r2SCAN meta-GGA predicts that β-lithium aluminide (space group Fd-3m) (ε_biax = +0.75% in the (110) plane) has a N(E) within ~0.2 eV of EF of 0.154 states/eV per atom, an average electron speed at the Fermi level of 5.291 10⁵ m/s, an intraband plasma frequency ωp (isotropic average) of 2.558 eV, a ρ0λ averaged over transport directions of 43.07 10⁻¹⁶ Ω m², a ΔE vs. the undeformed cell of 0.704 meV/atom and a mean in-plane stress σ∥ (positive = tensile) of 0.931 GPa.